1. a-Ga-Zn-O (cation ratio Ga:Zn = 1:5), Zn atom (bonded to 4 O at 1.96 to 2.12 Å) (the higher in coupling of 2 such), quenched structure 4, no defects: LAK on r²SCAN geometries (remark: such values missed their lab check; a learned potential made the glass) QCC C_Q for Zn-67 39.1 MHz